Simulation summary

Cu2ZnGe2 (P3m1) by PET-MAD, harmonic, on a structure that the potential relaxed and DFT didn't -> lowest Γ-point optical phonon frequency from a machine-learned potential (negative if imaginary) 8 cm⁻¹, MLIP highest zone-center phonon frequency without the non-analytical correction 285 cm⁻¹, lowest phonon frequency at cell-doubling wavevectors from a machine-learning potential (negative if imaginary) 4 cm⁻¹, largest imaginary phonon frequency from a machine-learning potential (given as negative, 0 if none) 0 cm⁻¹, highest phonon frequency from a machine-learned interatomic potential 285 cm⁻¹, MLIP-predicted mean phonon wavenumber 165 cm⁻¹